DFT results

According to HSE06, Sr3BaGe2 (Pmc21, #26) has a calculated Eg of 0.52 eV. At the r²SCAN+rVV10 level, AgPtBaSb2 (P4/nmm, #129) shows an atomic volume of 25.2 Å³ per atom. According to r²SCAN, Ir2Cr3N (P4132, #213) has a ΔHf of -0.28 eV atom⁻¹. According to r²SCAN+rVV10, KHgSbS3 (C2/c) has a C46 of -0.1 GPa. At the r²SCAN shifted to the HSE06 gap level, TiLu2O5 (Pnma, #62) shows an optical absorption edge at 1 μm⁻¹ (direct transitions only) of 5.03 eV, a calculated blueshift of the absorption onset from the bandgap of 0.18 eV, an optical absorption edge at 10 μm⁻¹ (direct transitions only) of 5.18 eV, a direct contribution to the absorption coefficient at 589 nm of 0.00 per μm and an ideal PCE at 0.5 μm absorber thickness (direct transitions only) of 0.0 %. At the r²SCAN+U level, Ni3Li2AsO8 (R-3, #148) shows a ΔHf of -1.47 eV atom⁻¹. At the r²SCAN+U level, CrMnLaO6 (P-31c, #163) shows a spin splitting between the valence band edges of 0.85 eV and an absolute difference between majority- and minority-spin CBM energies of 1.29 eV. According to HSE06, Na3SbO3 (I-43m) has a calculated Eg of 4.09 eV. According to r²SCAN, InRhZrMg (F-43m, #216) has an incompressibility of 124 GPa. According to r²SCAN+U, NpCaNaBr6 (P-31c, #163) has a modulus of the calcium nuclear quadrupole coupling e²Qq/h of 0.412 MHz, a max. NQR freq. (Ca) of 0.088 MHz, a main component Vzz of the EFG tensor at Br of -9.53 ×10²¹ V/m², an EFG asymmetry parameter η at the Br site of 0.47, a modulus of the bromine nuclear quadrupole coupling e²Qq/h of 71.2 MHz and a max. NQR freq. (Br) of 36.9 MHz. According to r²SCAN, FeMn3 (P4/mmm, #123) has a ħω_p (intraband, unscreened) of 3.33 eV, a lowest principal unscreened plasma frequency of 3.07 eV, a position of the lowest plasmon resonance of 12.50 eV, a LSPR quality factor −ε′/ε″ (λ = 633 nm) of 0.09, a solar absorptance of an opaque sample of 41 % and a luminous transmittance T_lum for a 10 nm thin film of 16 %. At the r²SCAN+U+rVV10 level, RbMn2Cl5 (Cmcm) shows a ΔE_hull of 37 meV atom⁻¹ and a D_calc of 3.13 g/cm³.